First-principles data

LDA run on Tl3VO4 (Imm2) finished: theoretical lowest direct bandgap = 2.506 eV
PBEsol run on K2HSCl (P21/m) finished: elastic Debye temperature θD = 208.8 K
WC run on TiWPtCu (Pmmm) finished: formation energy = -0.2 eV per atom
r2SCAN run on orthorhombic NiZr3O (Cmcm), (001) biaxial strain, ε = -1% (remark: without LO-TO splitting) finished: ω_max(Γ) = 436 1/cm
PBEsol run on rhombohedral Al2Mg3O6 (R3m) finished: formation energy = -2.8 eV per atom
PBEsol run on tetragonal Mn3V2Ti (P4/mmm) finished: mean atomic volume = 12 A^3/atom
optB86b-vdW run on monoclinic Ga2InBAs3P (Cm) (remark: doubtful: the gap is so narrow that the bands may be crossed or inverted) finished: theoretical lowest direct bandgap = 0.041 eV
r2SCAN run on monoclinic CdCu2SiSSe3 (Cm), uniaxial ε_[100] = +1.6%, ε⊥ = 0 finished: strain energy per atom = 1.962 meV per atom, uniaxial stress (tension positive) = 1.795 GPa
HSE06+D3 run on InGaSeTe (P3m1), -1.5% biaxial strain in the (0001) plane, other dimensions held (remark: without LO-TO splitting) finished: ω_max(Γ) = 263 1/cm
HSE12s run on cubic Al2FeMn (Fm-3m) finished: theoretical energy gap = 0.0 eV
r2SCAN run on tetragonal silver gallium selenide (P-4m2), under uniaxial strain of +2.4% in the [110] direction finished: theoretical lowest direct bandgap = 0.261 eV [measured: unstrained AgGaSe2 (chalcopyrite, I-42d): band gap 1.8 eV (298 K, direct)]
r2SCAN run on tetragonal Hg2CuBS4 (I-4), uniaxial ε_[100] = +1.5%, ε⊥ = 0 finished: strain energy per atom = 1.503 meV per atom, uniaxial stress (tension positive) = 1.655 GPa
PBEsol run on orthorhombic Pb2HfGeO8 (Cmm2) finished: mean atomic volume = 12 A^3/atom
r2SCAN run on monoclinic InTlRbCsTe2 (Pm) finished: directionally averaged hole effective mass (harmonic mean) = 0.955 mₑ, max. Γ phonon freq. (computed cell) = 127.2 1/cm, energy relative to the composition-weighted average of Cs2TlInTe2 and Rb2TlInTe2 in their Pm forms = -1.867 meV per atom
PBEsol run on monoclinic Cd2PCl2 (C2/m) (remark: doubtful) finished: directionally averaged hole effective mass (harmonic mean) = 0.971 mₑ
LDA run on rhombohedral silver nitrate (R-3c) finished: theoretical lowest direct bandgap = 1.563 eV
MACE-MPA-0 (machine-learned potential) run on tetragonal Au5MgAs (P4/mmm), in the unit cell of MgPt5As (remark: without LO-TO splitting) finished: ω_max(Γ) = 299 1/cm
r2SCAN+rVV10+SOC run on monoclinic NbSc2KO6 (C2/m) (remark: doubtful) finished: directionally averaged hole effective mass (harmonic mean) = 2.335 mₑ
PBEsol run on SrNiAgZn (R3m) finished: DOS near EF (about ±0.2 eV) = 0.492 states/eV per atom, mean Fermi velocity ⟨vF⟩ = 5.295 10⁵ m/s
PBEsol run on orthorhombic CuPdS2 (Pmna) finished: formation energy = -0.3 eV per atom
PET-OMat-S (machine-learned potential) run on orthorhombic Ta2AlScO8 (Imm2) finished: min. optical phonon freq. at Γ (imag. as negative) = 68.69 1/cm, κl,avg (300 K) = 6.430 W/mK, lattice thermal conductivity (κxx + κyy + κzz)/3 at room temperature with one isotope per element = 6.432 W/mK
r2SCAN run on tetragonal Cu3SbSe4 (I-42m) finished: DOS near EF (about ±0.2 eV) = 0.259 states/eV per atom
r2SCAN run on VPbO2 (R-3m), +2% uniaxial strain along [1-100] finished: min. optical phonon freq. at Γ (imag. as negative) = 28.94 1/cm
HSE12s run on Fe9Sn2Si (Immm) (remark: doubtful: it relaxed to a cell whose proportions differ from the given one's by over 8%) finished: theoretical energy gap = 0.0 eV